Calculated properties

Within PBEsol, the (11-20) surface plane of La2O6U in P-3m1 (film 5.9 angstroms in thickness) is found to have an E_vac − E_CBM of 3.78 eV.

Within HSE06, a sheet of Mn2GeBr6 in C2/m (1 layer) is found to have an E_vac − E_CBM of 3.04 eV.